Calculated properties

formula & space group & case & functional & remark & isotropic hyperfine parameter a for ¹⁸³W [MHz] \\
\hline
indium gallium zinc oxide & P2/m, no. 10 & defect pair of Mg replacing Zn and W replacing In ($\mathrm{Mg_{Zn}}$–$\mathrm{W_{In}}$), Ga and Zn ordered in rows, charge +1, spin 1, on the In site with 6 O at a mean 2.19 Å, about C1 symmetry, nucleus: W with 6 O at 2.02 to 2.12 Å, part of the defect and with the most spin & HSE06 hybrid DFT & transition-metal guests' couplings missed their lab check; sensitive to the k-mesh; much of the isotropic part may be the PAW potential's error; the PAW potential made test molecules' isotropic parts too large; rough, as it's sensitive to the k-mesh; the orbital term is left out, and may be large; the isotropic part lacks core polarization; in a test radical the isotropic part was over 25% off the all-electron value & -112 \\
germanium & - & substitutional W ($\mathrm{W_{Ge}}$), at the measured lattice, charge -1, spin 1/2, about D2d symmetry, nucleus: W with 4 Ge at 2.44 to 2.45 Å, part of the defect and with the most spin & HSE06 hybrid DFT & transition-metal guests' couplings missed their lab check; much of the isotropic part may be the PAW potential's error; the PAW potential made test molecules' isotropic parts too large; the orbital term is left out, and may be large; the isotropic part lacks core polarization; in a test radical the isotropic part was over 25% off the all-electron value & -40.0 \\
monoclinic HfO2 & P21/c & W on Hf's site next to a vacancy of Hf, charge -1, spin 1/2, about C1 symmetry, nucleus: W with 7 O at 1.75 to 2.30 Å, part of the defect, 3.67 Å from the atom with the most spin & DD-PBE0 on HSE06 geometries & transition-metal guests' couplings missed their lab check; this charge is never the stable one; the PAW potential made test molecules' isotropic parts too large; the isotropic part lacks core polarization & -0.51 \\
HfZrO4 & Pc & Mg on Hf's site next to W on Hf's site, polar orthorhombic phase, Hf and Zr in alternate (001) planes, charge +1, spin 1/2, about C1 symmetry, nucleus: W with 7 O at 1.77 to 2.27 Å, part of the defect, 3.77 Å from the atom with the most spin & PBEsol on HSE06 geometries & transition-metal guests' couplings missed their lab check; the PAW potential made test molecules' isotropic parts too large; the isotropic part lacks core polarization & -1.09 \\